compound & system & theory & clamped-ion elastic stiffness C33 [GPa] \\
\hline
polar orthorhombic (Pca21) Hf0.25Zr0.75O2 with Al on 6.25% of the cation sites and compensating vacancies on 1.56% of the O sites & stress-free, one quasi-random Zr23Hf7Al2O63 cell, single domain, axis 1 the long one and 3 along the polarization as counted from fluorite & r2SCAN+rVV10 & 443 \\